{"formula": "reaction 3 MoO2Cl2(g) + 4 CO(g) → Mo(s) + 2 MoOCl3(g) + 4 CO2(g)", "xc": "r2SCAN+rVV10//rev-vdW-DF2", "remark": "this method missed its lab check, putting depositions too far uphill", "electronic energy of reaction [eV]": -2.97, "Gibbs free energy of reaction at 200 °C and 1 bar partial pressure of each gas [eV]": -1.87, "Gibbs free energy of reaction at 300 °C and 1 bar partial pressure of each gas [eV]": -1.69, "Gibbs free energy of reaction at 400 °C and 1 bar partial pressure of each gas [eV]": -1.52}
{"formula": "reaction Ru(dmpd)2(g) + 28 H2O(g) → Ru(s) + 14 CO2(g) + 39 H2(g)", "case": "dmpd: 2,4-dimethylpentadienyl", "xc": "rev-vdW-DF2", "remark": "this method missed its lab check, putting depositions too far uphill", "electronic energy of reaction [eV]": 13.73, "Gibbs free energy of reaction at 200 °C and 1 bar partial pressure of each gas [eV]": -5.64, "Gibbs free energy of reaction at 300 °C and 1 bar partial pressure of each gas [eV]": -8.24, "Gibbs free energy of reaction at 400 °C and 1 bar partial pressure of each gas [eV]": -10.93}
{"formula": "reaction Rh(C2H4)2Cp(g) + 9 NH3(g) → Rh(s) + 9 HCN(g) + 31/2 H2(g)", "xc": "optB88-vdW//rev-vdW-DF2", "remark": "this method missed its lab check, putting depositions too far uphill", "electronic energy of reaction [eV]": 17.51, "Gibbs free energy of reaction at 200 °C and 1 bar partial pressure of each gas [eV]": 4.87, "Gibbs free energy of reaction at 300 °C and 1 bar partial pressure of each gas [eV]": 2.96, "Gibbs free energy of reaction at 400 °C and 1 bar partial pressure of each gas [eV]": 1.02}